DFT results

[r²SCAN] S substituting for Ti at the coincidence interface of C54 TiSi2(001) with N-terminated TiN(111), lowest-energy configuration, one solute atom per 1.38 nm² of interface, 7:19 surface-cell coincidence, in-plane rotation of 4.2°, in-plane strains of -3.1% and -3.6% in TiN, a the shortest and c the longest lattice vector (remark: an idealized interface, with no sites tried inside the TiN): shortest S-Si distance from the solute = 2.17 Å, shortest S-Ti distance from the solute = 2.49 Å, shortest S-N distance from the solute = 2.70 Å, Bader charge of the S solute = -1.35 e, S solute Voronoi volume = 15.5 Å3